DFT results

At the DFT-r2SCAN level, Ba3EuPa2O9 [C2] shows a shortest Pa–O bond length of 2.12 Å, a shortest Eu–O bond length of 2.42 Å and a shortest Ba–O bond length of 2.66 Å.

According to DFT-r2SCAN, ZnGe2As3 [Cc] has a shortest Ge–As bond length of 2.45 Å and a shortest Zn–As bond length of 2.46 Å.